Simulation summary

Compound & Symmetry & Theory & Average interband dielectric loss factor ε″ over the 800–2500 nm band \\
\hline
Eu3Ga4Ge6 & C2/m & r²SCAN & 18 \\
SbSn2Te4 & No. 65 & r2SCAN+rVV10 & 11 \\
Rh4Sc3Y & No. 166 & r²SCAN & 37 \\
GaPt2Rh & No. 69 & r²SCAN & 57 \\